| Formula | Symmetry | Theory | Tuned fraction of short-range exact exchange [%] | Spread of the Wannier function used for tuning [Å²] |
|---|---|---|---|---|
| Ca2GaSbO6 | No. 14 | an optimally tuned hybrid (PBE-based) | 26.9 | 0.98 |
| SrAu2SnS4 | C2221 | an optimally tuned hybrid (PBE-based) | 27.4 | 2.25 |
| Cd3SnP2Se2 | P-4m2 | an optimally tuned hybrid (PBE-based) | 21.3 | 3.68 |
| ZnInAsTe | No. 31 | an optimally tuned hybrid (PBE-based) | 31.8 | 3.49 |
| Cs2TiTeS2 | No. 63 | an optimally tuned hybrid (PBE-based) | 32.4 | 3.75 |
| Zn4Ta2O9 | No. 165 | an optimally tuned hybrid (PBE-based) | 24.3 | 1.08 |
| W3TeS5 | No. 36 | an optimally tuned hybrid (PBE-based) | 4.8 | 4.44 |
| HgF2·H2O | Pnma | an optimally tuned hybrid (PBE-based) | 39.1 | 0.60 |
| Zn2H2O | I-4m2 | an optimally tuned hybrid (PBE-based) | 25.9 | 0.98 |
| CsCuWTe4 | No. 82 | an optimally tuned hybrid (PBE-based) | 18.9 | 4.19 |
| KCu2PaSe4 | C2/m | an optimally tuned hybrid (PBE-based) | 31.1 | 2.59 |
| Hf3O3N2 | No. 36 | an optimally tuned hybrid (PBE-based) | 21.1 | 1.71 |
| BiAlSe3 | Ama2 | an optimally tuned hybrid (PBE-based) | 26.0 | 3.43 |
| bismuth arsenate | No. 14 | an optimally tuned hybrid (PBE-based) | 25.7 | 0.91 |
| ordered Mg0.5Cd0.5Te | No. 122 | an optimally tuned hybrid (PBE-based) | 40.5 | 2.94 |
| ordered In1.5Al0.5S3 | No. 146 | an optimally tuned hybrid (PBE-based) | 23.4 | 2.52 |